Calculated properties

Pd5AlTe (P4/mmm); r2SCAN; ε2 at 0.5 eV excluding the intraband (Drude) term: 61; ε2 at 0.75 eV excluding the intraband (Drude) term: 41; ε2 at 1 eV excluding the intraband (Drude) term: 44; ε2 at 1.25 eV excluding the intraband (Drude) term: 42; ε2 at 1.5 eV excluding the intraband (Drude) term: 48; ε2 at 2 eV excluding the intraband (Drude) term: 23
FeGaIr2 (No. 139); r2SCAN; abs(m_spin) on Ir (SOC): 0.58 μB; abs(m_spin) on Fe (SOC): 3.39 μB; net spin moment μS from a spin-orbit calculation: 4.56 μB per formula unit
GaPt8Si2 (No. 12); r2SCAN; volume: 16.2 A^3/atom
AuBaCaSr2 (No. 123); r2SCAN; barium 5d density of states at the Fermi energy per eV per barium atom: 1.62; strontium 4d density of states at the Fermi energy per eV per strontium atom: 0.76; calcium 3d density of states at the Fermi energy per eV per calcium atom: 0.38; gold 5d density of states at the Fermi energy per eV per gold atom: 0.031
SSn (No. 83); r2SCAN+rVV10 shifted to the HSE06 gap; computed blueshift of the absorption onset from the bandgap: 0.66 eV; lowest photon energy with direct absorption coefficient α_dir ≥ 10 μm⁻¹: 2.39 eV; α at 589 nm (direct transitions only): 6.1 per μm; ideal solar conversion efficiency of a 0.5 micron thick PV cell without phonon-assisted absorption: 16.2 %
cristobalite-type GeO2 (No. 92); r2SCAN; absolute value of the nuclear quadrupole coupling constant of oxygen: 7.54 MHz; highest nuclear quadrupole resonance frequency of oxygen: 2.14 MHz
Ga5P3SSe2 (No. 25); r2SCAN; 44 component of the elastic stiffness tensor in Voigt notation: 38.9 GPa; 55 component of the elastic stiffness tensor in Voigt notation: 50.6 GPa; 66 component of the elastic stiffness tensor in Voigt notation: 18.6 GPa
Al5CaPd2 (No. 71); r2SCAN; average Bader volume of Ca: 14.5 Å^3; average Bader volume of Pd: 34.5 Å^3; average Bader volume of Al: 12.4 Å^3
Cl4CrV (No. 15); r2SCAN+U; volume: 23.1 A^3/atom
Ba2PdPt4Sb3 (P-4m2); r2SCAN; Fermi-level density of states g(EF) in the presence of SOC: 0.54 per eV per atom
ordered Y2Mg0.5Zn0.5Ru (No. 166); r2SCAN; worst-axis ρ0λ: 16.5 ×10⁻¹⁶ Ω m²
AcOBr (P4/nmm); r2SCAN; Vzz(Ac): 21.6 ×10²¹ V/m²; Ac quadrupolar asymmetry parameter ηQ: 0.00; Vzz(O): 0.099 ×10²¹ V/m²; O quadrupolar asymmetry parameter ηQ: 0.00; absolute value of the nuclear quadrupole coupling constant of oxygen: 0.061 MHz; highest nuclear quadrupole resonance frequency of oxygen: 0.018 MHz
AgMg7Pd2 (No. 156); r2SCAN; real relative permittivity (n² − k²) at 633 nm: -16; absorptive part ε2 of the complex permittivity for 633 nm light: 5.5
C10H14Br2Ru (No. 2); r2SCAN+rVV10; electron effective mass at 6° from [10−1]: 2.6 mₑ; electron effective mass at 9° from [111]: 15 mₑ; electron effective mass at 12° from [1−10]: 18 mₑ
NOSrY (No. 57); r2SCAN; E_hull: 128 meV per atom; cohesive energy per atom: 5.73 eV atom⁻¹; D_calc: 4.61 g/cm^3
Nb2Ir2GaBi (I-42d); r2SCAN with spin–orbit coupling; VB spin splitting: 13 meV; k-linear spin-splitting coefficient of the valence band: 0.22 eV Å; conduction-band spin splitting Δc: 0.00 meV